amorphous SiO2 bearing 4.1 fluorine atoms per square nanometer, C atom (in CH3; bonded to 3 H, and to Si of the surface) of reacted AlMe3 (split into C2H6Al (on F and O) and CH3 (on Si)), 0.69 nm⁻² coverage | r2SCAN ΔSCF on r2SCAN+rVV10 geometries (remark: its lab check passed, but had no case like this; one small patch, and a learned potential made the glass; the surface is metastable, as it has a lower form; other products may be lower) | core-level C 1s binding energy (from the vacuum level of the adsorbate-free surface, calibrated to one measured line): 290.48 eV
hydroxylated monoclinic HfO2 (-111) facet with 2.3 terminal OH and 2.3 μ-OH groups per nm², C atom (bonded to 3 F and C; one of 2 alike) of intact adsorbed hexafluoroacetylacetone (enol), 0.76 nm⁻² coverage | PBEsol ΔSCF on r2SCAN+rVV10 geometries (remark: its lab check passed, but had no case like this; at best metastable, as a reacted form is lower; a bond of the surface opens) | core-level C 1s binding energy (from the vacuum level of the adsorbate-free surface, calibrated to one measured line): 297.30 eV